crystal & space group & system & functional & net spin moment [Bohr magnetons per atom] \\
\hline
scandium manganese silicide ScMn$_{2}$Si$_{2}$ & No. 139 & on the lattice of ErMn2Si2 & GGA-PBEsol & 0.7 \\
cobalt vanadium oxide CoVO$_{3}$ & No. 63 & - & HISS & 0.8 \\
lanthanum cobalt iridium germanide La$_{4}$CoIr$_{3}$Ge$_{4}$ & No. 121 & - & HSE & 0.1 \\
Cs2CoClF5 & I4mm & - & GGA-PBEsol & 0.1 \\